Q: What does DFT (r2SCAN) give for Pd8Sb in I4/mmm?
A: The density of electronic states at ε_F is 0.99 per eV per atom.

Task: estimate the DFT (r2SCAN) result for Ta3Mo2Rh in Cmmm.
Answer: shortest Ta–Mo bond length 2.73 Å and shortest Ta–Rh bond length 2.77 Å